Te4Sb3AsBr4 [Cm]
functional: HSE06+D3(BJ)
volume: 30.4 Å^3/atom